Hf₃GaC₂ (space group P6₃/mmc, hexagonal) was studied in PBEsol, where its formation energy equals -0.93 eV/atom.
Within PBEsol, Y₄Pd₃Pt (space group P4/mmm, tetragonal) is found to have an atomic volume of 20.6 A^3/atom.
SrCuSb (space group P6₃/mmc, hexagonal) was studied in vdW-DF3-opt1, where its formation energy equals -0.75 eV/atom.
Within r²SCAN+rVV10, V₅Cu (space group P4/mmm, tetragonal) is found to have an electronic density of states near the Fermi level (within about 0.2 eV) of 1.242 states/eV per atom.
Within SCAN, PbTa₅Ge₆ (space group Cmmm, orthorhombic) (remark: doubtful: it includes the strain energy of another functional's geometry) is found to have a formation energy of 0.13 eV/atom.
Within LDA, BeHgMgS₃ (space group Imm2, orthorhombic) (remark: doubtful: it includes the strain energy of another functional's geometry) is found to have a formation energy of -0.90 eV/atom.
fluorite TiO2 (space group Fm-3m) was studied in GFN1-xTB (tight binding), where its relative total energy (Pbcn phase taken as zero) equals 407.1 meV atom⁻¹.
Within MACE-MPA-0 (machine-learned potential), Ti₂TaNi (space group P4/mmm, tetragonal) (remark: doubtful: it relaxed to a cell whose proportions differ from the given one's by over 8%) is found to have a formation energy of -0.18 eV/atom.
Within DD-RSH-CAM, Sn₂S₃Se (space group P1̄, triclinic) is found to have a calculated energy gap of 1.96 eV.
MnRh₂In (space group P4/mmm, tetragonal) (+1% (001) biaxial strain) was studied in AM05, where its magnetic moment equals 1.10 Bohr magnetons per atom.
Within PBEsol, CoSeS (space group Pmn2₁, orthorhombic) (ferromagnetic) is found to have an a-axis length of 3.494 Å, a cell parameter along the b axis of 4.655 Å, a cell parameter along the c axis of 5.552 Å, a density ρ of 6.250 g/cc and an average nearest-neighbor distance of 2.272 Å.
Within PBEsol, W2P3 (space group C2/m) is found to have an electronic density of states near the Fermi level (within about 0.2 eV) of 0.328 states/eV per atom.
ZrMg2Ga (space group I4/mmm) (on the lattice of ZrIn2Ga) was studied in OFR2, where its electronic density of states near the Fermi level (within about 0.2 eV) equals 1.055 states/eV per atom and its ⟨vF⟩ equals 3.032 10⁵ m/s.
Within r2SCAN, In₃BP₄ (space group Imm2, orthorhombic) (+2.4% (001) biaxial strain) is found to have a calculated energy gap of 0.00 eV.
Within PET-MAD-S 1.6 (machine-learned potential), kotulskite (PdTe) (sheared by +3.38% between the [0001] and [11̄00] axes) is found to have an energy difference ΔE with respect to the unstrained lattice of 0.916 meV atom⁻¹ and a stress in shear of 0.356 GPa.
Within r2SCAN, Rh3Co13 (space group Cmm2) is found to have an electronic density of states near the Fermi level (within about 0.4 eV) of 0.837 states/eV per atom, an electron spin polarization in an energy window around EF of -56.64 % and a largest on-site spin moment of 2.022 μB.
orthorhombic KNbO₃ (at 2.5 GPa) was studied in AM05, where its calculated energy gap equals 1.93 eV.
Within optB86b-vdW, WHfSiGe₃ (space group C2, monoclinic) (remark: doubtful: it includes the strain energy of another functional's geometry) is found to have a formation energy of -0.19 eV/atom.
Within vdW-DF, Al₄BN₄As (space group R3m, rhombohedral) (remark: doubtful: it includes the strain energy of another functional's geometry) is found to have a formation energy of -0.98 eV/atom.
Ti₈C₂N₃ (space group C2/m, monoclinic) (-0.75% (001) biaxial strain) was studied in r2SCAN, where its atomic volume equals 11.8 A^3/atom.
SrZnO₂ (space group P4/mmm, tetragonal) was studied in PET-OMat-S (machine-learned potential), where its compression modulus equals 97 GPa.
Within DD-r²SCANH, Sc2NbSbO8 (space group Cmmm) (on the lattice of Sc2BiSbO8) is found to have a calculated energy gap of 3.37 eV.
Within r2SCAN, wolframite InTaO4 (space group P2/c) (-2% biaxial strain in the (010) plane) (remark: doubtful) is found to have a hole eff. mass (directional harmonic avg.) of 2.087 m_e.
Within r2SCAN, MnRu₂Co₃ (space group C2/m, monoclinic) (in the MnFe₂Co₃ lattice) is found to have an electronic density of states near the Fermi level (within about 0.2 eV) of 0.893 states/eV per atom, an electron spin polarization in an energy window around EF of -5.42 % and a largest on-site spin moment of 3.234 μB.